Simulation summary

r2SCAN+rVV10 gives Sc2GaTe (Cmcm) a net magnetic moment of 0.00 μB/atom.